Calculated properties

* β-Si3N4 [P6_3/m], V(N)–Ge(Si) complex, charge -2, spin 1/2, on the N site with 3 Si at a mean 1.74 Å, about Cs symmetry, nucleus: N with 2 Si at 1.66 to 1.67 Å and 1 Ge at 2.15 Å, 2.15 Å from the atom with the most spin, mean of 2 alike: DD-PBE0 on HSE06 geometries isotropic ¹⁴N hfcc 38.4 MHz, ¹⁴N anisotropic hyperfine constant b (A∥ = a + 2b) 3.98 MHz, ¹⁴N nuclear quadrupole coupling constant -1.71 MHz, integrated spin magnetization in the atom's Voronoi volume 0.093 electrons